Crystal  Space group  Case  Functional  Remark  Surface energy γ [J/m2]
(001) BaNi2As2 surface  C2/m, monoclinic  thickness t = 7.8 Å  GGA-PBE  doubtful: it includes the strain energy of another functional's geometry  0.5
(11-20) NbWCN surface  P3m1, trigonal  thickness t = 7.4 Å  BLYP  doubtful: it includes the strain energy of another functional's geometry  2.7
YAuGe  P63mc  (11-20) surface, 8.8 Å film  r2SCAN+rVV10  doubtful: it includes the strain energy of another functional's geometry  1.6
(0001) ilmenite-type NiTiO3 surface  -  thickness t = 4.6 Å  MACE-MPA-0 (machine-learned potential)  -  1.9